Computed values

crystal  space group  case  theory  remark  surface energy [J/m2]
ZnTi₄GeC₂ (112̄0) surface  P6̄m2  4.6 Å thick  PET-MAD-S 1.6 (machine-learned potential)  -  2.48
Cu₄MnSc₅ (110) surface  P4/mmm  4.5 Å thick  HISS  doubtful: it includes the strain energy of another functional's geometry  1.29
Co2Pd2Ni3  R3m  (11-20) surface, 6.4 Å film  MACE-MPA-0 (machine-learned potential)  -  1.90
Sr2ZnNAs  P21/m  (010) surface, 8.0 Å film  MS-PBEl  doubtful: it includes the strain energy of another functional's geometry  0.90